Computed values

Within r²SCAN+rVV10 with HSE06 band edges, Cmcm ZrGe2(010) on Pnma SrTa2O6(001) (remark: this method failed a lab check: a barrier's change between two metals on one substrate) is found to have an n-type barrier height of 0.25 eV and a p-type barrier height of 4.55 eV. Ga2AsP (100) [P-4m2] [zincblende (110)] on BaHfN2 (001) [P4/nmm] was studied in r²SCAN+rVV10, where its work of interfacial separation equals 0.44 J/m^2, its shortest distance across the interface equals 3.40 Å and its potential step due to the interface dipole equals 1.97 eV. Ti5Si3 (0001) [P63/mcm]/Si (111) [Fd-3m] was studied in r²SCAN+rVV10 with HSE06 band edges (remark: this method failed a lab check: a barrier's change between two metals on one substrate), where its n-type barrier height equals 0.38 eV and its p-type barrier height equals 0.74 eV. ZrRh3 (111) [Pm-3m] on Sr (0001) [P63/mmc] was studied in r²SCAN+rVV10, where its work of interfacial separation equals 2.38 J/m^2, its shortest distance across the interface equals 2.73 Å and its junction contact potential equals 1.65 eV. a-Sr0.8Al0.2O1.1/Si3Ge was studied in r²SCAN with hybrid band edges (remark: a learned potential made the glass; this method failed its lab check), where its electron tunneling barrier equals 1.481 eV and its hole tunneling barrier equals 2.576 eV. Within r²SCAN+rVV10 with HSE06 band edges, the MgO (100) [Fm-3m]/CuAlO2 (10-10) [P63/mmc] interface is found to have a valence-band offset (MgO minus CuAlO2) of -0.12 eV and a conduction-band offset (MgO minus CuAlO2) of 3.07 eV. CuMnAs (100) [P4/nmm] on AgCu2PS4 (010) [Pmn21] was studied in r²SCAN+rVV10, where its shortest distance across the interface equals 2.30 Å and its potential step due to the interface dipole equals -0.70 eV. Within r²SCAN+rVV10 with HSE06 band edges, SrPd5 (0001) [P6/mmm]/PdF4 (100) [Fdd2] (remark: this method failed a lab check: a barrier's change between two metals on one substrate) is found to have an n-type barrier height of 1.26 eV and a p-type barrier height of 1.70 eV. CaO (100) [Fm-3m] on P (010) [Cmce] was studied in r²SCAN+rVV10, where its work of interfacial separation equals 0.44 J/m^2, its shortest distance across the interface equals 3.23 Å and its potential step due to the interface dipole equals -0.57 eV. R-3m KHoS2(0001) on Pnma BaCl2(001) was studied in r²SCAN+rVV10, where its work of interfacial separation equals 0.54 J/m^2, its shortest distance across the interface equals 2.84 Å and its potential step due to the interface dipole equals -1.96 eV. the Na2S (111) [Fm-3m]/AlF3 (0001) [R-3c] interface was studied in r²SCAN+rVV10 with HSE06 band edges, where its valence-band offset (Na2S minus AlF3) equals 5.88 eV and its conduction-band offset (Na2S minus AlF3) equals -1.28 eV. Within r²SCAN, the RhGa/AlN (0001) interface is found to have a γ_int of 2.33 J/m^2. Within r²SCAN+rVV10, MoO2 (010) [P21/c] on GaS (0001) [P63/mmc] is found to have a shortest distance across the interface of 3.06 Å and a potential step due to the interface dipole of 0.27 eV. Within r²SCAN+rVV10, Cmcm Ta3N5(001) on P63/mmc MgMoN2(0001) is found to have a work of interfacial separation of 3.08 J/m^2, a shortest distance across the interface of 1.97 Å and a potential step due to the interface dipole of 0.30 eV. Within r²SCAN+rVV10, WN (10-10) [P-6m2] on CsN3 (110) [I4/mcm] (remark: this method failed a lab check: work of separation) is found to have a work of interfacial separation of 0.22 J/m^2. the InGaAs (62.5% In)–InAlAs (37.5% In) heterointerface, strained to In0.375Al0.625As (001) was studied in HSE06 + SOC, where its conduction-band offset (In0.375Al0.625As minus In0.625Ga0.375As) equals 0.772 eV, its valence-band offset (In0.625Ga0.375As minus In0.375Al0.625As) equals 0.397 eV, its computed band gap E_g of In0.625Ga0.375As equals 0.557 eV and its computed band gap E_g of In0.375Al0.625As equals 1.727 eV. 4H-SiC(0001)/TiC(111) heterointerface with N atoms occupying C sites (areal density 3.05 × 10¹⁴ cm⁻²) was studied in r²SCAN (remark: a lone dopant may differ; an idealized interface; this method failed its lab check on Si and Ge), where its relative energy of the dopant on a bulk-like C site in 4H-SiC, referenced to the main interface site equals 2.26 eV, its ΔE(X_C, layer 6 of 4H-SiC), referenced to the main interface site equals 2.01 eV, its energy difference with respect to the main interface site for an impurity on an C lattice site in the fourth atomic plane of the 4H polytype of SiC equals 1.67 eV, its relative energy of a dopant substituting for C in the 2nd atomic layer of 4H-SiC (main interface site = 0) equals 1.16 eV, its dopant energy on the C lattice site in the second TiC atomic layer from the interface, relative to the primary interface site equals 0.00 eV and its ΔE (substituting for C in bulk TiC, relative to the main interface site) equals -0.20 eV. Within r²SCAN+rVV10 with HSE06 band edges, R3m MoS2(0001) on P21/c As2S3(010) is found to have a valence-band offset (MoS2 minus As2S3) of 0.56 eV and a conduction-band offset (MoS2 minus As2S3) of -0.73 eV. Within r²SCAN with HSE06 band edges, the YPd3/Si (110) interface (remark: this method failed its lab check) is found to have an n-type barrier height of 0.57 eV and a p-type barrier height of 0.55 eV. Within r²SCAN+rVV10 with HSE06 band edges, the ZnGeP2 (100) [I-42d]/MoO3 (100) [Pnma] interface is found to have a valence-band offset (ZnGeP2 minus MoO3) of 2.63 eV and a conduction-band offset (ZnGeP2 minus MoO3) of 1.29 eV. Within r²SCAN+rVV10 with HSE06 band edges, LaSe (100) [Fm-3m]/Li3As (10-11) [P63/mmc] (remark: this method failed a lab check: a barrier's change between two metals on one substrate) is found to have an n-type barrier height of -0.34 eV and a p-type barrier height of 1.42 eV. the SiO2/Si0.75Ge0.25(001) heterojunction with an interfacial F interstitial (areal density 0.83 × 10¹⁴ cm⁻²) was studied in r²SCAN (remark: another sort of site lies lower; an idealized interface; this method failed its lab check), where its interface segregation energy with respect to a bulk-like site in Si0.75Ge0.25 equals -1.35 eV. GaP/In0.0625Al0.9375P on GaP(110) was studied in HSE06 + SOC, where its conduction-band offset (In0.0625Al0.9375P minus GaP) equals -0.588 eV, its valence-band offset (GaP minus In0.0625Al0.9375P) equals 0.478 eV, its computed band gap E_g of GaP equals 2.218 eV and its computed band gap E_g of In0.0625Al0.9375P equals 2.108 eV. Within r²SCAN+rVV10 with HSE06 band edges, the CdS (11-20) [P63mc]/BAs (110) [F-43m] interface is found to have a valence-band offset (CdS minus BAs) of -1.58 eV and a conduction-band offset (CdS minus BAs) of -1.14 eV. PtGe (001) [Pnma]/SrZrO3 (010) [Pnma] was studied in r²SCAN+rVV10 with HSE06 band edges (remark: this method failed a lab check: a barrier's change between two metals on one substrate), where its n-type barrier height equals 1.60 eV and its p-type barrier height equals 3.70 eV. Within HSE, Be_(Ga,In) at the TiN(001)/In0.5Ga0.5As(001) interface (areal density 1.44 × 10¹⁴ cm⁻²) (remark: the Fermi level reaches a band edge; an idealized interface; the same calculation in r2SCAN failed its lab check on Si and Ge) is found to have an electron Schottky barrier height of 0.72 eV and a valence-band Schottky barrier of -0.09 eV. Within r²SCAN with hybrid band edges, a-GaNbO4/GaN (remark: a learned potential made the glass; this method failed a lab check: barrier for electrons) is found to have an electron tunneling barrier of 1.167 eV. Within r²SCAN+rVV10 with HSE06 band edges, the Sr3Sn2O7 (100) [Cmcm]/Cu2ZnGeSe4 (001) [I-42m] interface is found to have a valence-band offset (Sr3Sn2O7 minus Cu2ZnGeSe4) of -1.97 eV and a conduction-band offset (Sr3Sn2O7 minus Cu2ZnGeSe4) of 1.37 eV. Within HSE06 + SOC, the Cd0.625Mg0.375S0.5625Te0.4375–CdMgSe (75% Cd) heterointerface, strained to CdS0.5625Se0.4375 (001) is found to have a conduction-band offset (Cd0.75Mg0.25Se minus Cd0.625Mg0.375S0.5625Te0.4375) of -0.336 eV, a valence-band offset (Cd0.625Mg0.375S0.5625Te0.4375 minus Cd0.75Mg0.25Se) of 0.393 eV, a computed band gap E_g of Cd0.625Mg0.375S0.5625Te0.4375 of 1.776 eV and a computed band gap E_g of Cd0.75Mg0.25Se of 1.833 eV. Within r²SCAN, NiSb on 6H-SiC(0001) is found to have a γ_int of 1.53 J/m^2. Within r²SCAN+rVV10, B2O3 (01−11) covered by Ir (111) is found to have an interface distance d_int of 2.81 Å. Within r²SCAN with HSE06 band edges, the NbC/H-terminated diamond (001) interface (remark: this method failed its lab check) is found to have an n-type barrier height of 4.64 eV and a p-type barrier height of 0.65 eV.